Calculated properties

r2SCAN+D4 run on Sb9Te (R-3m), (0001) surface finished: work function Φ = 4.2 eV
r2SCAN+rVV10 run on Pt9Si2As6 (Fm-3m) finished: formation energy = -0.4 eV atom⁻¹
r²SCAN run on Co6Pt18BP3 (Pmmm) finished: highest magnetic moment on any atom = 2.42 μ_B, magnetization = 0.49 T, magnitude of the spin polarisation P at the Fermi energy = 33 %, energy gain of the FM state over the most stable alternative spin configuration = 17 meV per magnetic atom
HSE06 run on PtCOI2 (C2/c) finished: theoretical energy gap = 2.5 eV